Calculated properties

Crystal	System	Functional	Remark	Substitution energy [eV]
rhombohedral bismuth	germanium on a lattice site (Ge_Bi), 1 in 32	TM	doubtful: it includes the strain energy of another functional's geometry	0.69